r2SCAN+rVV10 predicts that CsTlSiSeS2 (C2/m) has an average QTAIM atomic volume of Cs of 37.8 Å³, an average QTAIM atomic volume of Tl of 33.3 Å³, an average QTAIM atomic volume of Si of 6.5 Å³, an average QTAIM atomic volume of Se of 38.8 Å³ and an average QTAIM atomic volume of S of 33.3 Å³.

r2SCAN+rVV10 gives IrTe2S6 (C2/m) an average QTAIM atomic volume of Ir of 15.5 Å³, an average QTAIM atomic volume of Te of 20.2 Å³ and an average QTAIM atomic volume of S of 24.8 Å³.

r2SCAN gives the Ti-Cr-Al compound Ti3Cr8Al (R3m) an average QTAIM atomic volume of Ti of 10.3 Å³, an average QTAIM atomic volume of Cr of 14.4 Å³ and an average QTAIM atomic volume of Al of 10.8 Å³.

r2SCAN+rVV10 gives Cs4Rb3KH8 (cesium rubidium potassium hydride) (R-3m) an average QTAIM atomic volume of Cs of 41.4 Å³, an average QTAIM atomic volume of Rb of 31.8 Å³, an average QTAIM atomic volume of K of 25.4 Å³ and an average QTAIM atomic volume of H of 20.4 Å³.

r2SCAN+rVV10 gives Hg2Ga2I7 (mercury gallium iodide) (P1) an average QTAIM atomic volume of Hg of 33.1 Å³, an average QTAIM atomic volume of Ga of 15.2 Å³ and an average QTAIM atomic volume of I of 46.8 Å³.

r2SCAN predicts that the Y-Ag-Au compound Y2AgAu (P4/mmm) has an average QTAIM atomic volume of Y of 16.3 Å³, an average QTAIM atomic volume of Ag of 28.6 Å³ and an average QTAIM atomic volume of Au of 32.1 Å³.

r2SCAN predicts that Gd2Re2C3 (C2/m) has an average QTAIM atomic volume of Gd of 16.0 Å³, an average QTAIM atomic volume of Re of 17.4 Å³ and an average QTAIM atomic volume of C of 11.6 Å³.

r2SCAN+U+rVV10 predicts that RbCuMnCl5 (rubidium copper manganese chloride) (C2/c) has an average QTAIM atomic volume of Rb of 26.5 Å³, an average QTAIM atomic volume of Cu of 13.8 Å³, an average QTAIM atomic volume of Mn of 11.1 Å³ and an average QTAIM atomic volume of Cl of 30.3 Å³.

r2SCAN gives In3GaF6 (indium gallium fluoride) (Fm-3m) an average QTAIM atomic volume of In of 27.2 Å³, an average QTAIM atomic volume of Ga of 6.4 Å³ and an average QTAIM atomic volume of F of 14.7 Å³.

r2SCAN predicts that zinc orthosilicate phase II has an average QTAIM atomic volume of Zn of 10.5 Å³, an average QTAIM atomic volume of Si of 2.8 Å³ and an average QTAIM atomic volume of O of 13.9 Å³.

r2SCAN predicts that MgZnZrO4 (magnesium zinc zirconium oxide) (Imma) has an average QTAIM atomic volume of Mg of 4.6 Å³, an average QTAIM atomic volume of Zn of 11.2 Å³, an average QTAIM atomic volume of Zr of 9.8 Å³ and an average QTAIM atomic volume of O of 14.1 Å³.

r2SCAN gives the Ti-Ni-Al compound TiNi3Al2 (P4/mmm) an average QTAIM atomic volume of Ti of 10.3 Å³, an average QTAIM atomic volume of Ni of 17.3 Å³ and an average QTAIM atomic volume of Al of 5.7 Å³.

r2SCAN+rVV10 gives C6H4CoN4O2 (P212121) an average QTAIM atomic volume of Co of 10.4 Å³, an average QTAIM atomic volume of C of 9.5 Å³, an average QTAIM atomic volume of O of 15.5 Å³, an average QTAIM atomic volume of N of 13.5 Å³ and an average QTAIM atomic volume of H of 6.1 Å³.

r2SCAN gives Ca2YPtO6 (P21/c) an average QTAIM atomic volume of Ca of 11.9 Å³, an average QTAIM atomic volume of Y of 12.0 Å³, an average QTAIM atomic volume of Pt of 11.7 Å³ and an average QTAIM atomic volume of O of 13.5 Å³.

r2SCAN predicts that Sc2Mg2AgAu2Zn (P-4m2) has an average QTAIM atomic volume of Sc of 11.3 Å³, an average QTAIM atomic volume of Mg of 6.0 Å³, an average QTAIM atomic volume of Ag of 25.2 Å³, an average QTAIM atomic volume of Au of 31.6 Å³ and an average QTAIM atomic volume of Zn of 22.6 Å³.

r2SCAN+rVV10 gives Cs4SnSiSe6 (Cm) an average QTAIM atomic volume of Cs of 40.3 Å³, an average QTAIM atomic volume of Sn of 21.5 Å³, an average QTAIM atomic volume of Si of 8.9 Å³ and an average QTAIM atomic volume of Se of 43.3 Å³.